Q: What does PBE0@PBE give for 4H-CSi (10-10) (P63mc) (10.7 Å layer with hydrogen surface passivation)?
A: The E_vac − E_CBM is 1.75 eV.